Cu3Al3SiSe8 in P-4 / PET-OMAD-S (machine-learned potential) / elastic constant C44 38.36 GPa / Poisson's ratio (Hill average) 0.301 / longitudinal speed of sound in a polycrystal 4.446 km/s / transverse speed of sound in a polycrystal 2.373 km/s / elastic Debye temperature 282.4 K
CsAcS2 in P63/mmc / SevenNet-l3i5+D3(BJ) (machine-learned potential) / elastic constant C44 18.66 GPa / transverse speed of sound in a polycrystal 1.840 km/s / elastic Debye temperature 189.1 K
I1 Li1 Pb1 Se1 in #160 / PET-MAD-S 1.6 (machine-learned potential) / elastic constant C44 14.23 GPa / Poisson's ratio (Hill average) 0.267 / longitudinal speed of sound in a polycrystal 2.721 km/s / transverse speed of sound in a polycrystal 1.535 km/s / elastic Debye temperature 165.8 K
ordered Al₀.₈Ga₀.₂N in #166 / PET-MAD-S 1.6 (machine-learned potential) / elastic constant C44 160.2 GPa / Poisson's ratio (Hill average) 0.190 / longitudinal speed of sound in a polycrystal 10.09 km/s / transverse speed of sound in a polycrystal 6.240 km/s / elastic Debye temperature 1005 K
Ag2 Al3 Sc1 in #191 / PET-OMat-S (machine-learned potential) / elastic constant C44 48.52 GPa / Poisson's ratio (Hill average) 0.266 / longitudinal speed of sound in a polycrystal 5.482 km/s / transverse speed of sound in a polycrystal 3.096 km/s / elastic Debye temperature 389.2 K
P2 Sn2 Te5 in #164 / LDA / elastic constant C44 49.06 GPa / Poisson's ratio (Hill average) 0.236
As1 Ba1 Ge1 Rh2 in #107 / MACE-MPA-0 (machine-learned potential) / elastic constant C44 37.07 GPa / Poisson's ratio (Hill average) 0.283 / longitudinal speed of sound in a polycrystal 4.030 km/s / transverse speed of sound in a polycrystal 2.217 km/s / elastic Debye temperature 262.2 K
ordered Cd₀.₅Zn₀.₅Se₀.₂₅Te₀.₇₅ in #156 / PET-OMat-S (machine-learned potential) / elastic constant C44 14.32 GPa / Poisson's ratio (Hill average) 0.322 / longitudinal speed of sound in a polycrystal 3.331 km/s / transverse speed of sound in a polycrystal 1.705 km/s / elastic Debye temperature 180.3 K